Computed values

| formula | space group | case | functional | result |
|---|---|---|---|---|
| Ga2BP3 | P3m1, no. 156 | (11-20) surface, 3.6 Å film | HISS | electron affinity 3.66 eV |
| VSiSb | P4/nmm, no. 129 | Mo replacing vanadium, 1 in 8 | optB86b-vdW | density of states within about 0.4 eV of the Fermi level 0.321 states/eV per atom |
| IrRu2 | P-3m1, no. 164 | (10-10) surface, 7.0 Å film | DFT (LDA) | surface energy 3.65 J/m² |
| Hf3Cr3AsP2 | P-62m | - | DFT-HSE06 | formation energy -0.55 eV per atom |